Computed values

According to PBE+D3(BJ), a (110)-oriented surface of zinc blende SiC (4.6 Å slab, dangling bonds saturated with H) has a VBM depth below vacuum of 5.24 eV.